DFT results

cadmium sulfide (R3m); PET-OMAD-S+D3(BJ) (machine-learned potential); formation energy -0.7 eV/atom; vs measured: CdS (α, wurtzite, P63mc): formation enthalpy = -34.5 kcal/mol (298 K)
KRhSe2 (R-3m); HSE06 (remark: doubtful: it includes the strain energy of another functional's geometry); formation energy -0.9 eV/atom